Computed values

gallium phosphide (GaP), H in an interstitial position adjacent to H in an interstitial position, charge 0, D2d symmetry, local vibrational mode: the highest of 3, mainly a stretch of H-H | DFT-r2SCAN | kinetic energy distribution (KED) fraction for one of the two H atoms in the defect 0.50 | E_kin(atom)/E_kin(mode) for the other of the two H atoms in the defect 0.50 | vibration angle from a ⟨100⟩ direction for the other defect H atom 2 °